First-principles data

formula, space group, system, functional, remark, electron work function [eV], expt.
CrMn3Te4, P-3m1, "(10-10) surface, 7.1 Å film", PBEsol, not the ground state, 4.54, -
CaF2-type CoSi2(111) surface, -, 15.5 Å thick film, LDA, -, 5.28, CoSi2 (Fm-3m): work function 4.55 eV (polycrystal)